Calculated properties

Within r²SCAN, interstitial O at the Σ5 (210)[001] STGB in L1_2-ordered Al3Sc (lowest-energy interstitial site, one solute atom per 1.12 nm²) (remark: not checked against measurements) is found to have a segregation energy referenced to an interstitial site in bulk Al3Sc (negative values favor segregation) of -0.72 eV.